Simulation summary

At the ωB97M-V//ωB97X-D3(BJ) level, the gas-phase dissociative ionization e⁻ + CuCp → Cu + Cp⁺ + 2 e⁻ (remark: not checked against measurements) shows a 0 K thermochemical threshold energy of 10.70 eV.

According to CCSD(T)//ωB97X-D3(BJ), the EI fragmentation PtCl(CO)$_2$ + e⁻ → [CO]⁺ + PtCl(CO) + 2e⁻ (gas phase) (remark: not checked against measurements) has a 0 K thermochemical threshold energy of 14.96 eV.

At the ωB97M-V//ωB97X-D3(BJ) level, the process e⁻ + LaCl$_2$(NCO) → LaCl$_2$⁻ + NCO (DEA, gas phase) (remark: not checked against measurements) shows a 0 K thermochemical threshold energy of 4.02 eV.

According to ωB97M-V//ωB97X-D3(BJ), the gas-phase dissociative ionization e⁻ + ZnMe(CH2SiMe3) → Zn(CH2SiMe3)⁺ + CH3 + 2 e⁻ (remark: not checked against measurements) has a 0 K thermochemical threshold energy of 10.07 eV.

According to r²SCAN-D4//ωB97X-D3(BJ), the process e⁻ + Mo(PF$_3$)$_3$ → Mo(PF$_3$)$_2$⁻ + PF$_3$ (DEA, gas phase) (remark: not checked against measurements) has a 0 K thermochemical threshold energy of 0.90 eV.

At the ωB97M-V//ωB97X-D3(BJ) level, the gas-phase electron-impact dissociative ionization Ga(O$_2$CH) + e⁻ → Ga⁺ + O$_2$CH + 2e⁻ (remark: not checked against measurements) shows a 0 K thermochemical threshold energy of 10.73 eV.

According to r²SCAN-D4//ωB97X-D3(BJ), the gas-phase dissociative ionization e⁻ + Cu(acac)(NCMe) → Cu(acac)⁺ + MeCN + 2 e⁻ (NCMe: acetonitrile, acac: acetylacetonato) (remark: not checked against measurements; the double hybrid and the other functionals disagree) has a 0 K thermochemical threshold energy of 8.73 eV.

At the CCSD(T)//ωB97X-D3(BJ) level, the polar dissociation of an isolated MoClBr molecule to MoBr⁺ and Cl⁻ by electron impact (remark: not checked against measurements) shows a 0 K thermochemical threshold energy of 8.46 eV.

At the ωB97M-V//ωB97X-D3(BJ) level, the gas-phase dissociative ionization e⁻ + GaCl3(PMe3) → GaCl3 + PMe3⁺ + 2 e⁻ (remark: not checked against measurements) shows a 0 K thermochemical threshold energy of 9.31 eV.

According to PBE0-D3(BJ)//ωB97X-D3(BJ), the gas-phase ion-pair formation e⁻ + 1-C4F8 → CF3CFCFCF2⁺ + F⁻ + e⁻ (parent molecule: octafluoro-1-butene) (remark: not checked against measurements) has a 0 K thermochemical threshold energy of 9.50 eV.

At the ωB97M-V//ωB97X-D3(BJ) level, the gas-phase dissociative ionization e⁻ + SiF3(NHtBu) → SiF3⁺ + NHtBu + 2 e⁻ (remark: not checked against measurements) shows a 0 K thermochemical threshold energy of 13.95 eV.

At the CCSD(T)//ωB97X-D3(BJ) level, the gas-phase dissociative ionization e⁻ + GaH2(OtBu) → GaH2⁺ + OtBu + 2 e⁻ (remark: not checked against measurements) shows a 0 K thermochemical threshold energy of 11.23 eV.

At the B2GP-PLYP-D3(BJ)//ωB97X-D3(BJ) level, the gas-phase ion-pair formation e⁻ + EtCOOH → CH3CH2CO⁺ + OH⁻ + e⁻ (parent molecule: propionic acid) (remark: not checked against measurements) shows a 0 K thermochemical threshold energy of 9.55 eV.

According to PBE0-D3(BJ)//ωB97X-D3(BJ), the gas-phase dissociative ionization e⁻ + SnCl3(NEtMe) → SnCl2(NEtMe) + Cl⁺ + 2 e⁻ (remark: not checked against measurements) has a 0 K thermochemical threshold energy of 16.17 eV.

According to ωB97M-V//ωB97X-D3(BJ), the gas-phase dissociative ionization e⁻ + Bi(OtBu) → Bi⁺ + OtBu + 2 e⁻ (remark: not checked against measurements; an atom's spin-orbit lowering may be too small) has a 0 K thermochemical threshold energy of 9.53 eV.

At the PBE0-D3(BJ)//ωB97X-D3(BJ) level, the gas-phase dissociative ionization e⁻ + TaF4(NHtBu) → TaF3(NHtBu) + F⁺ + 2 e⁻ (remark: not checked against measurements) shows a 0 K thermochemical threshold energy of 23.45 eV.

According to ωB97M-V//ωB97X-D3(BJ), the gas-phase dissociative electron attachment e⁻ + Mo(iPrCp)2H2 → Mo(iPrCp)H2 + iPrCp⁻ (remark: not checked against measurements) has a 0 K thermochemical threshold energy of 3.24 eV.

According to ωB97M-V//ωB97X-D3(BJ), the gas-phase dissociative ionization e⁻ + Ti(NMe2)2(OH) → Ti(NMe2)(OH) + NMe2⁺ + 2 e⁻ (remark: not checked against measurements; a ground state's spin is unsure; the ion is taken intact, though it has a lower isomer) has a 0 K thermochemical threshold energy of 12.33 eV.

At the B2GP-PLYP-D3(BJ)//ωB97X-D3(BJ) level, the gas-phase dissociative ionization e⁻ + MoCl5(NHMe2) → MoCl5⁺ + HNMe2 + 2 e⁻ (remark: not checked against measurements) shows a 0 K thermochemical threshold energy of 10.15 eV.

At the ωB97M-V//ωB97X-D3(BJ) level, the gas-phase ion-pair formation e⁻ + Sn(NMe2)4 → Sn(NMe2)3⁺ + NMe2⁻ + e⁻ (remark: not checked against measurements) shows a 0 K thermochemical threshold energy of 8.23 eV.

At the ωB97M-V//ωB97X-D3(BJ) level, the gas-phase dissociative ionization e⁻ + Ge(O)H → GeO⁺ + H + 2 e⁻ (remark: not checked against measurements) shows a 0 K thermochemical threshold energy of 11.30 eV.

According to r²SCAN-D4//ωB97X-D3(BJ), the gas-phase dissociative ionization e⁻ + Cu(NEt2) → Cu + NEt2⁺ (rearranged) + 2 e⁻ (remark: not checked against measurements) has a 0 K thermochemical threshold energy of 7.26 eV.

At the B2GP-PLYP-D3(BJ)//ωB97X-D3(BJ) level, the gas-phase DEA reaction SiH(NH$_2$) + e⁻ → Si(NH$_2$) + H⁻ (remark: not checked against measurements) shows a 0 K thermochemical threshold energy of 2.60 eV.

According to r²SCAN-D4//ωB97X-D3(BJ), the gas-phase dissociative ionization e⁻ + SnEtCl2 → SnCl2⁺ + C2H5 + 2 e⁻ (remark: not checked against measurements) has a 0 K thermochemical threshold energy of 10.63 eV.

At the r²SCAN-D4//ωB97X-D3(BJ) level, electron attachment to an isolated MgCl(NCO) molecule with dissociation into neutral MgCl and the NCO⁻ anion (remark: not checked against measurements) shows a 0 K thermochemical threshold energy of 1.20 eV.

According to PBE0-D3(BJ)//ωB97X-D3(BJ), the gas-phase dissociative electron attachment e⁻ + PCl2(OEt) → PCl(OEt)⁻ + Cl (remark: not checked against measurements) has a 0 K thermochemical threshold energy of 2.57 eV.

At the ωB97M-V//ωB97X-D3(BJ) level, the electron-induced heterolytic dissociation Mo(CO)2(N2) → Mo(CO)(N2)⁻ + CO⁺ in the gas phase (remark: not checked against measurements; the double hybrid and the other functionals disagree; a ground state's spin is unsure; spin-contaminated) shows a 0 K thermochemical threshold energy of 15.49 eV.

At the B2GP-PLYP-D3(BJ)//ωB97X-D3(BJ) level, the gas-phase dissociative electron attachment e⁻ + SnCl(OH) → SnCl + OH⁻ (remark: not checked against measurements) shows a 0 K thermochemical threshold energy of 2.26 eV.

According to r²SCAN-D4//ωB97X-D3(BJ), the gas-phase ion-pair formation e⁻ + Zr(SiH3)(OMe)3 → Zr(OMe)3⁺ + SiH3⁻ + e⁻ (remark: not checked against measurements) has a 0 K thermochemical threshold energy of 7.08 eV.

At the B2GP-PLYP-D3(BJ)//ωB97X-D3(BJ) level, the polar dissociation of an isolated TaF$_3$Cl molecule to TaF$_3$⁺ and Cl⁻ by electron impact (remark: not checked against measurements) shows a 0 K thermochemical threshold energy of 8.81 eV.

At the B2GP-PLYP-D3(BJ)//ωB97X-D3(BJ) level, the gas-phase ion-pair formation e⁻ + Se(NH2)2 → Se(NH2)⁺ + NH2⁻ + e⁻ (remark: not checked against measurements) shows a 0 K thermochemical threshold energy of 10.15 eV.

According to PBE0-D3(BJ)//ωB97X-D3(BJ), the gas-phase dissociative ionization e⁻ + MoEt → Mo⁺ + C2H5 + 2 e⁻ (remark: not checked against measurements) has a 0 K thermochemical threshold energy of 9.01 eV.